r2SCAN+rVV10 predicts that the ligand transfer F* + BCl3 → Cl* + BFCl2, which hands Cl to a top Zr atom (originally bonded to 5 F and 3 O) on F-covered monoclinic ZrO2(-111), 18.0 F atoms/nm² (1.33 nm² supercell) (remark: this method missed its lab check on barriers; a higher saddle may lie on the way; the starting site has a lower form; the surface is metastable, as it has a lower form) has an energy barrier from the adsorbed state of 0.45 eV, a relative energy of the transition state, with the separated reactants as zero of 0.00 eV and a reverse activation barrier relative to an intermediate of 0.17 eV.
r2SCAN+rVV10//rev-vdW-DF2 predicts that Ni5P2 (nickel phosphide) (P6_3cm) (remark: not checked against measurements; has imaginary modes) has an E_form (from solid Ni and black phosphorus) of -0.47 eV/atom.
r2SCAN+rVV10//rev-vdW-DF2 gives chlorine adatom on the silicon-terminated CoSi2(111) surface (remark: the same calculation in rev-vdW-DF2 missed its lab check) an E_ads (negative if bound) of -3.37 eV and a formation energy (reference species: HCl(g), H2(g)) of -1.10 eV.
LC-ωPBE-D3(BJ)/SMD//B3LYP-D4 predicts that the aqueous oxidation of the Si-Si bond of SiH2(SiH3)-SiH3 (a cluster model of silicon) by H2O2 with NH3 (3 further explicit waters, etchant at 1 mol/L, its parts already together, an alternative to the lowest path found, one-step oxidation) (remark: this method missed its lab check) has a free energy of activation ΔG_act (25 °C, max. rise from reactants or any prior minimum) of 108.6 kJ mol⁻¹.
LAK on r2SCAN geometries predicts that a Zn atom (bonded to 5 O at 1.96 to 2.44 Å) in amorphous InGaZnO4 (a-InGaZnO4) (pristine, quenched model 3) (remark: such values missed their lab check; a learned potential made the glass; the sign means little, as η is near 1) has a QCC C_Q for Zn-67 of -26.3 MHz.
r2SCAN meta-GGA gives a Ga atom (neighbours O at 1.83, 1.88, 1.91, 1.92 and 2.09 Å; nearest metal Ga at 2.80 Å; 4.61 Å from the defect) at an O vacancy (charge +1; the missing O was bonded to 3 Ga; nearest metals Ga at 1.9 Å, Ga at 2.3 Å, Ga at 2.5 Å, Ga at 2.7 Å and Ga at 2.9 Å) in amorphous Ga2O3 (a-Ga2O3) (remark: not checked against measurements; a learned potential made the glass; the structure isn't a minimum in HSE06; this method's Ga and In couplings were 30 to 70% too small in two measured radicals; the isotropic part lacks core polarization; this form is never the stable one in HSE06) a ⁶⁹Ga isotropic hyperfine coupling constant of 125 MHz, a smallest-magnitude principal value of the ⁶⁹Ga hyperfine tensor of 121 MHz, a ⁶⁹Ga hyperfine principal value (intermediate in magnitude) of 121 MHz and a ⁶⁹Ga hyperfine tensor eigenvalue of greatest magnitude of 134 MHz.
r2SCAN+rVV10 gives a surface F atom (bonded to Si, and to Hf of the adsorbate; level with the adsorbate-free surface's top heavy atom) beside intact adsorbed HfCl4 on Si(100)-(2×1), with one F on each dimer atom (coverage 0.85 per nm²) (remark: at best metastable, as a reacted form is lower) a F–Si bond length of 1.64 Å and a bond length between surface F and adsorbate Hf of 2.49 Å.
B2GP-PLYP-D3(BJ)//ωB97X-D3(BJ) gives the gas-phase dissociative electron attachment e⁻ + TeMe(NCO) → TeMe⁻ + NCO (remark: not checked against measurements) a thermochemical threshold Eth(0 K) of 1.06 eV.
RPBE//r2SCAN+rVV10 predicts that the reaction O-H* + SiMe3Cl → O-SiMe3* + HCl (first ligand exchange) on monoclinic HfO2(-111) with hydroxyl coverages of 2.3 OH/nm² (terminal) and 2.3 OH/nm² (bridging) (1.31 nm² supercell) (remark: r2SCAN+rVV10 missed its lab check on barriers; a lower path may exist; the saddle may be that of another motion) has a barrier height with respect to an intermediate of 0.82 eV, a ΔE‡ measured from the infinitely separated reactants of 1.28 eV, an Ea,rev (from an intermediate) of 1.40 eV and a ΔE‡_overall, largest rise from any state to a subsequent one, desorption step included of 1.28 eV.
B3LYP-D4/C-PCM gives the second intermediate in the aqueous cleavage of the Zr-O bond of Zr(OH)3-OSi(OH)3 (a cluster model of a silicate of Zr) by H2O2 (keeping its O-O bond) (3 further explicit waters, etchant at 1 mol/L, a path on which the metal first binds the new group; at this point: with the bond whole and a new group other than water on the metal) a zirconium–oxygen separation along the bond to the leaving group of 2.122 Å.
r2SCAN meta-GGA predicts that a free-standing (112) slab, 0.65 nm thick, of tantalum monophosphide (TaP) (I4_1md) (6-atomic-layer slab, asymmetrically terminated, topmost layer Ta) (remark: magnetic here, unlike the bulk, perhaps spuriously; functionals differ widely on its moments) has a max. site magnetic moment of 0.59 μB, a minimum atomic magnetic moment m_min (negative when opposite to the largest moment) of -0.02 μB and a sum of local magnetic moments per 12-atom cell of 2.10 μB.
harmonic transition-state theory on optB88-vdW//rev-vdW-DF2 predicts that the surface reaction IrCl2* + H* ⟶ IrCl* + HCl* on the Ir(111) slab (remark: the same calculation in rev-vdW-DF2 missed its lab check on barriers; a bond is so stretched that an adsorbate may be little more than its pieces) has a common logarithm of the rate constant of the forward reaction in s⁻¹ per site, at 200 °C and unit coverages of 2.9, a common logarithm of the rate constant of the forward reaction in s⁻¹ per site, at 300 °C and unit coverages of 4.8 and a common logarithm of the rate constant of the forward reaction in s⁻¹ per site, at 400 °C and unit coverages of 6.1.
ωB97M(2)//PBE0-D3(BJ) gives the gas-phase reaction NbBr3 → NbBr2 + Br (remark: not checked against measurements) an enthalpy change for the reaction at 298 K of 353.0 kJ mol⁻¹.
r2SCAN meta-GGA gives HfO2 (polar orthorhombic Pca2₁) doped with Pr on 6.25% of the cation sublattice and charge-balanced by vacancies on 1.56% of O sites (zero stress, single Hf30Pr2O63 SQS, single domain, axis 1 ∥ long axis, axis 3 ∥ P (fluorite reference)) (remark: not checked against measurements) an elastic constant C44 of 90 GPa, an elastic constant C55 of 79 GPa and an elastic constant C66 of 116 GPa.
DD-RSH-CAM predicts that interstitial C in tetragonal BaTiO3 (P4mm) (remark: the perfect host is probably unstable at 0 K) has a closest carbon–oxygen distance, charge state +4 of 1.26 Å, a closest carbon–oxygen distance, charge state +2 of 1.37 Å, a closest carbon–oxygen distance, charge state -1 of 1.30 Å and a closest carbon–oxygen distance, charge state -2 of 1.32 Å.
DFT (PBEsol) gives an isolated Mo adatom on the bare InP(110) surface (including reactive configurations with the surface) (remark: the same calculation in r2SCAN+rVV10 missed its lab check; it reacts with the surface, and a lower structure may well be missing) an adatom binding energy Eb, free-atom reference (positive = bound) of 4.41 eV.
r2SCAN meta-GGA predicts that a boron–sodium defect pair (B_{Si}–Na_{i}) in alpha-quartz silicon(IV) oxide (charge +1, C1 symmetry, local vibrational mode: the 3rd highest of 4, in a phonon gap) (remark: its lab check passed, but had no case like this) has a change in harmonic wavenumber when the defect's boron-11 atom is replaced by boron-10 of 4.7 cm⁻¹.
r2SCAN-D4/SMD//B3LYP-D4 predicts that wet-chemical scission of the organosilicate low-k model compound Si(CH3)3–OSiH3 at its Si–O bond by HF combined with H3PO4 in aqueous medium (reactants plus 3 explicit H2O, preformed etchant complex conc. 1 M, direct non-adduct route) (remark: this method missed its lab check) has a Gibbs free energy of the reactant complex relative to the separated reactants at 25 °C of 21.4 kJ mol⁻¹, a G(TS) − G(separated reactants) for Si–F bond making, Si–O bond breaking and 4 H transfers at 25 °C of 93.8 kJ mol⁻¹ and a Gibbs free energy change from the separated reactants to the product complex at 25 °C of 21.5 kJ mol⁻¹.
HSE06 hybrid DFT gives substrate-free 1L 2H-MoS2 with one Si adatom (remark: such values missed their lab check) a (2+/+) CTL above the VBM of 0.49 eV, a (2+/+) CTL below the CBM of 1.73 eV, an ε(+2/+1) vs. vacuum of -5.88 eV, a (+/0) CTL above the VBM of 1.24 eV, a (+/0) CTL below the CBM of 0.98 eV and an ε(+1/0) vs. vacuum of -5.14 eV.
rev-vdW-DF2 gives the reaction 2 RuCl4(g) + 17 SiH2Cl2(g) → Ru2Si3(s) + 14 SiHCl3(g) + 10 H2(g) (remark: this method missed its lab check, putting depositions too far uphill) a reaction energy (electronic) of -14.27 eV, a ΔrG at 200 °C, pi = 1 bar for every gas of -16.03 eV, a ΔrG at 300 °C, pi = 1 bar for every gas of -16.32 eV and a ΔrG at 400 °C, pi = 1 bar for every gas of -16.64 eV.
r2SCAN+rVV10//rev-vdW-DF2 gives CH3C(CH)O on Cu(111) (remark: the same calculation in rev-vdW-DF2 missed its lab check) a formation energy relative to CH4(g), H2O(g) and H2(g) of 3.59 eV.
ωB97M-V//ωB97X-D3(BJ) predicts that the fragmentation of gaseous ZnClBr⁺ to ZnCl⁺ and a neutral Br atom (remark: not checked against measurements) has a ΔE_diss(0 K) of 1.79 eV.
ωB97M-V//ωB97X-D3(BJ) gives the initial adduct of HfI4 with Si(OOH)(OSiH3)3 in their gas-phase reaction to form Hf(OOSi(OSiH3)3)I3 and HI (singlet; second reactant: a molecular model of a hydroperoxide; surface modeled: silica) (remark: not checked against measurements) a 298 K enthalpy referenced to the isolated reactants of -85.7 kJ mol⁻¹.
HSE06 on r2SCAN geometries predicts that F-43m SiGe containing 7.3×10²⁰ cm⁻³ of Tl_Ge defects (3.12% of Ge sites) (ordered alloy, periodic array of neutral dopants, at the undoped r2SCAN lattice, no spin-orbit coupling) (remark: not checked against measurements) has an EV(doped) − EV(undoped) with the host cores aligned of 0.211 eV, a spectral weight PKm(k) of the valence band edge state of 87 %, a Tl character at the top of the valence band of 6.6 %, a ΔEC on doping (host-core aligned) of 0.052 eV, a spectral weight PKm(k) of the conduction band edge state of 98 % and a Tl contribution to the conduction band minimum of 1.3 %.
RPBE//rev-vdW-DF2 predicts that MoF2* → MoF* + F* on Mo(110) precovered with 6.2 I/nm² (supercell area of 1.12 nm²) (remark: this method puts whole depositions too far uphill) has an energy change of the surface reaction, each species adsorbed on its own of -0.12 eV.
r2SCAN with HSE06 band edges gives an arsenic atom occupying an oxygen lattice site (AsO) in rocksalt magnesium monoxide (remark: this method missed its lab check on levels) a ZPL energy for hole capture by the -1 charge state of 3.52 eV, a reorganization energy for hole capture by the q = -1 defect of 0.98 eV, a mean energy of the phonons coupled to hole capture by a centre of charge -1 of 70 meV, a lower bound on the Huang–Rhys factor S for hole capture in charge state -1 of 13.9, a classical activation energy for non-radiative capture of a hole by the defect with charge -1 of 1.65 eV and a photoluminescence linewidth at room temperature for recombination of a valence-band hole with the defect in charge state -1 of 0.66 eV.
optB88-vdW//rev-vdW-DF2 predicts that a (101)-oriented surface of zirconium trialuminide (ZrAl3) (I4/mmm) (outer planes as cut: Al/Zr/Al/Zr at depths of 0.0/0.5/1.0/1.4 Å, axes: 4.0 × 4.0 × 17.3 Å) (remark: not checked against measurements) has a specific surface energy (at mid-range chemical potentials) of 1.90 J/m2.
rev-vdW-DF2//r2SCAN+rVV10 gives AlCl3 adsorbed on a free monolayer of MoSe2 (coverage 0.66 per nm², intact) (remark: not checked against measurements; counts from the monomer, though the vapour can be largely dimers) an adsorption energy E_ads (negative = exothermic) of -0.71 eV.
r2SCAN on HSE06 geometries predicts that a nitrogen atom occupying an oxygen lattice site (NO) in hexagonal germanium(IV) oxide (charge +1, spin 1, about C1 symmetry, nucleus: O with 2 Ge at 1.72 to 1.77 Å, 2.79 Å from the atom with the most spin) (remark: a lower, rearranged state exists) has an oxygen-17 quadrupole coupling constant (QCC) of -7.16 MHz and an atomic spin population (Voronoi partitioning) of 0.055 electrons.
r2SCAN+rVV10 gives one Ir atom on free-standing monolayer 1H-MoSe2 with a vacancy of one Mo and all its six Se neighbours (remark: this method missed its lab check; includes a lasting relaxation of the sheet; the empty opening is metastable) an adsorption energy at the most stable site, relative to the isolated atom (positive = bound) of 8.55 eV, a lowest-energy-site energy with respect to bulk iridium of -0.97 eV and a ΔE at the most stable site, relative to an adatom on the defect-free sheet of -5.65 eV.
rev-vdW-DF2 predicts that the reaction Al(CH3CH(CH2)CH3)* + H* → Al* + CH3CH(CH3)CH3* on Al/Rh-terminated RhAl(110) has a breaking Al-C bond distance at the TS of 2.18 Å, a dTS(C-H), forming bond of 1.46 Å, a ν‡ (magnitude of the imaginary frequency, fixed slab) of 1236 cm⁻¹, a net QTAIM charge on the adsorbate in the transition state of 0.98 e and a ZPVE correction to the forward barrier height of -0.02 eV.
ωB97X-D3(BJ) predicts that the reactant complex (RC) for the ligand-exchange reaction AlCl3 + Al(CH3)3 → Al(CH3)Cl2 + Al(CH3)2Cl in the gas phase (multiplicity = 1) has an Al-Cl bond length (bond that breaks during the reaction) of 2.10 Å, a Mayer bond order (MBO) of the Al–Cl bond cleaved during the reaction of 1.17, an Al-C bond length (bond that breaks during the reaction) of 1.99 Å, a Mayer bond order (MBO) of the Al–C bond cleaved during the reaction of 0.89, an Al–C separation for the bond created by the reaction of 2.24 Å and a Mayer bond order of the Al–C bond formed in the reaction of 0.49.